- C2GeHf4 [No. 63]: r2SCAN electric field gradient Vzz at Ge 2.20 ×10²¹ V/m², asymmetry parameter η of the Ge EFG tensor 0.81, absolute value of eQV_zz/h at the germanium nucleus 10.4 MHz, highest nuclear quadrupole resonance frequency of germanium 1.64 MHz, electric field gradient Vzz at C -0.58 ×10²¹ V/m², asymmetry parameter η of the C EFG tensor 0.04
- La6CoPtAu2 [P21/c]: r2SCAN volume per atom 30.4 Å^3/atom
- AgAuIn2 [No. 38]: r2SCAN plasma frequency 7.48 eV, square root of the mean-square Fermi velocity 12.3 ×10⁵ m/s, λ × ρ0 11.1 ×10⁻¹⁶ Ω m², smallest principal plasma frequency 7.14 eV, largest principal plasma frequency 7.93 eV, product of resistivity and electron mean free path along the most favourable axis 10.0 ×10⁻¹⁶ Ω m²
- Li3RhH6 [Pnma]: r2SCAN electron occupation of the 4d subshell per rhodium atom 8.4, band center ε_4d − E_VBM of occupied Rh states -1.46 eV, electron occupation of the 1s subshell per hydrogen atom 1.3, band center ε_1s − E_VBM of occupied H states -2.46 eV
- Ir5Ti4W [No. 123]: r2SCAN volume per atom 14.9 Å^3/atom
- Cl6OS8Ti4 [No. 15]: r2SCAN+rVV10 effective mass of electrons 6.10 m_0
- CoO8RaS2 [No. 2]: r2SCAN+U volume per atom 14.4 Å^3/atom
- Sc2Pt3Si2 [Pbam]: r2SCAN CIELAB lightness L* 77, color coordinate a* 0.00, b* value 5, chroma (C*ab) 5